{"compound": "Al7InN8", "space_group": "Cm", "system": "vanadium atom occupying an aluminum lattice site, atomically ordered alloy, substitution at the 4b Wyckoff site, 4 neighbouring N atoms, average site–N distance 1.90 Å", "method": "r2SCAN", "Bader charge of the V atom (defect charge +2) [e]": 2.03, "Bader charge of the V atom (defect charge +1) [e]": 1.89, "Bader charge of the V atom (defect charge 0) [e]": 1.67, "Bader charge of the V atom (defect charge -1) [e]": 1.35}
{"compound": "vanadium on Mo's site beside O on Se's site in free-standing monolayer 2H-MoSe2", "method": "HSE06", "remark": "such sites, shapes and spins missed their lab check", "Bader charge of the V atom (charge -1) [e]": 1.45, "distance from the O atom to its nearest neighbour, V (charge -1) [Å]": 1.95, "Bader charge of the O atom (charge -1) [e]": -1.13}